Formula; Case; Method; Remark; Work function of the uncoated surface [eV]
bare Mo(110); ordered monolayer of the carboxylic acid C7H5F9O2 (R-COOH → RCOO* + ½ H2, R = 1H,1H,2H,2H-perfluorohexyl), 2.38 molecules per nm², 1 per cell; rev-vdW-DF2; not checked against measurements; 4.83
Al(111) (clean surface); ordered monolayer of the sulfonic acid C12H26O3S (R-SO3H → RSO3* + ½ H2, R = dodecyl), 4.84 molecules per nm², 1 per cell; optB88-vdW on rev-vdW-DF2 geometries; "not checked against measurements; noisy by about 0.05 eV"; 4.26
Ir(111) (clean surface); ordered monolayer of the carboxylic acid C7HF5O2 (R-COOH → RCOO* + ½ H2, R = pentafluorophenyl), 3.14 molecules per nm², 2 per cell; rev-vdW-DF2; not checked against measurements; 5.79
Cu(110) (clean surface); ordered monolayer of the amine C18H39N (R-NH2 → RNH2*, R = octadecyl), 4.46 molecules per nm², 2 per cell; optB88-vdW on rev-vdW-DF2 geometries; "not checked against measurements; noisy by about 0.05 eV"; 4.74
clean RuO2(110); ordered monolayer of the phosphonic acid C18H39O3P (R-PO(OH)2 → RPO3H* + H*, R = octadecyl, H* on a surface anion), 3.4 molecules per nm², 2 per cell; rev-vdW-DF2; "not checked against measurements; r2SCAN+rVV10's magnetism here may be an artefact"; 5.68
bare Co(0001); ordered monolayer of the phosphonic acid C18H39O3P (R-PO(OH)2 → RPO3H* + ½ H2, R = octadecyl), 3.81 molecules per nm², 1 per cell; optB88-vdW on rev-vdW-DF2 geometries; "not checked against measurements; noisy by about 0.05 eV"; 5.23
bare Ti(0001); ordered monolayer of the carboxylic acid C7H6O2 (R-COOH → RCOO* + ½ H2, R = phenyl), 3.37 molecules per nm², 1 per cell; BEEF-vdW on rev-vdW-DF2 geometries; "not checked against measurements; r2SCAN+rVV10's magnetism here may be an artefact"; 4.53
Ag(111) (clean surface); ordered monolayer of the phosphonic acid C11H25O4P (R-PO(OH)2 → RPO3H* + ½ H2, R = 11-hydroxyundecyl), 4.63 molecules per nm², 1 per cell; optB88-vdW on rev-vdW-DF2 geometries; "not checked against measurements; noisy by about 0.05 eV"; 4.80